Simulation summary

Fe on Ga's site in ZnInGaO4 [R3m] (ordered model, charge +1, 4 unpaired electrons, no free-carrier scattering, averaged over directions) was studied in PBEsol (partly with r2SCAN force constants) + T-matrix and Boltzmann transport (remark: the same calculation in r2SCAN missed its lab check on dopants that give free carriers; the defect's scattering is probably a little low; leaves out scattering by the defect's spin or reorientation; the change in the bonds probably reaches beyond the atoms calculated; the real, disordered material conducts heat much less well), where its κ_lat(300 K) at a defect concentration of 1×10¹⁷ cm⁻³ equals 23.2 W/m-K, its lattice thermal conductivity at 300 K for a defect concentration of 1 × 10¹⁸ cm⁻³ equals 23.2 W/m-K, its phononic thermal conductivity at 300 K with 1 × 10¹⁹ defects per cubic centimetre equals 23.1 W/m-K, its lattice heat conductivity for 1 × 10²⁰ defects per cubic centimetre at 300 K equals 22.4 W/m-K and its phononic thermal conductivity at 300 K with 1 × 10²¹ defects per cubic centimetre equals 18.3 W/m-K.
Within optB86b-vdW, a 4-layer stack of BN in Ab Ba Ac Ca stacking (sites labeled bottom to top, uppercase for anions and lowercase for cations) (remark: not checked against measurements) is found to have a cell parameter a (kept at the isolated-layer value) of 2.510 Å, a layer-layer binding energy per vdW interface of 25.22 meV/Å^2, an electrostatic potential of the top vacuum region relative to the bottom one of 147.6 mV and a perpendicular 2D polarization P_⊥ (positive from bottom to top) of 1.307 pC/m.
Within r2SCAN+rVV10, the ligand transfer F* + Sn(acac)2 → acac* + SnF(acac), which hands acac to a top Zr atom (originally bonded to 6 F) on β-ZrF₄(100) surface (in-plane supercell area: 1.54 nm2) (remark: not checked against measurements) is found to have a binding energy of the reactant on the surface before reaction (negative if bound) of -1.77 eV, a reaction energy at infinite separation of both reactants and products of -1.22 eV, an energy change from the separated reactants to the products as adsorbed, desorption not included of -2.88 eV, an E_des of the gaseous product of 1.66 eV and a reaction energy with the surface in its lowest-energy configuration found, separated reactants to separated products of -1.32 eV.
An In atom (bonded to 6 O; 3.77 Å from the defect) at interstitial H (charge -1; as H on metal; nearest metals Zn at 1.7 Å, Zn at 1.8 Å, In at 2.6 Å, In at 2.9 Å and Ga at 3.0 Å) in amorphous In-Ga-Zn-O (In:Ga:Zn = 5:1:6) was studied in DFT (r2SCAN) (remark: such values missed their lab check, which had only other elements; a learned potential made the glass; usually not the lowest form at this charge), where its ¹¹⁵In NMR quadrupolar coupling parameter C_Q equals -403 MHz and its η_Q equals 0.40.